| Compound | Case | Functional | Remark | Result |
|---|---|---|---|---|
| bare Mo(110) surface | reaction Hf(OtBu)4 → Hf(OtBu)3* + OtBu* (Hf(OtBu)4 = tetrakis(tert-butoxo)hafnium), 1.54 nm² cell | r2SCAN+rVV10 | not checked against measurements | ΔE_rxn (separated reactants → adsorbed products, surface annealed) -3.85 eV |
| reaction Ru(Me-amd)* → Ru(CH3NC(CH3)NCH2)* + H* on Ru(10-15) | Me-amd: N,N'-dimethylacetamidinate | r2SCAN+rVV10//rev-vdW-DF2 | this method puts whole depositions too far uphill | ΔE of reaction with adsorbates at infinite separation -0.31 eV |